PBE+D3 predicts that (POBr3)2(Br2) (P-1) has a calculated minimum direct band gap of 2.28 eV. HSE06 hybrid DFT gives ZrHf2O6 (P-3m1) a calculated minimum direct band gap of 5.30 eV. r2SCANh predicts that Li7N2Cl (R3m) has a calculated minimum direct band gap of 2.70 eV and a crystal density of 1.65 g/cc. HSE06 hybrid DFT gives Lu3TlAs2S2 (R-3m) a calculated minimum direct band gap of 1.92 eV. r2SCAN+U predicts that FeMnYSrO6 (P-1) has a calculated minimum direct band gap of 1.99 eV. HSE06 hybrid DFT gives HgAsO3 (P-31m) a calculated minimum direct band gap of 2.92 eV. HSE06 hybrid DFT gives BeBa2O3 (Cmc21) a calculated minimum direct band gap of 3.62 eV. HSE06 hybrid DFT predicts that ZnNdSbO (P4/nmm) (remark: 4f levels left out) has a calculated minimum direct band gap of 0.76 eV. HSE06 hybrid DFT predicts that ScLiCs2F6 (Fm-3m) has a calculated minimum direct band gap of 9.15 eV. r2SCAN meta-GGA gives Sr8O18 (P-1) a calculated minimum direct band gap of 0.57 eV. HSE06 hybrid DFT predicts that PbGe2O6 (C2/m) has a calculated minimum direct band gap of 2.17 eV. HSE06 hybrid DFT gives barium tungstate (BaWO4) (I-42m) a calculated minimum direct band gap of 6.40 eV, a crystal density of 5.61 g/cc and an E_hull (compound itself excluded from the hull) of 65 meV per atom. In the lab, BaWO4 (tetragonal, I41/a) shows a density of 6.35 g/cm³.